When amorphous Ga-Zn oxide (Ga:Zn = 1:1) is calculated with HSE06 hybrid DFT (remark: a learned potential made the glass), the share of the lowest empty state on Ga is 23 %, the share of the lowest empty state on Zn is 28 % and the share of the lowest empty state on O is 50 %.